DFT results

1. c-Si, substitutional cobalt impurity, charge -1, spin 1, about Cs symmetry, nucleus: Si with 4 Si at 2.35 to 2.36 Å, 5.93 Å from the atom with the most spin, mean of 4 alike: DD-PBE0 on HSE06 geometries (remark: the isotropic part lacks core polarization) isotropic hyperfine constant a(²⁹Si) -8.28 MHz, ²⁹Si dipolar hyperfine coupling T (A∥ = a_iso + 2T) -1.05 MHz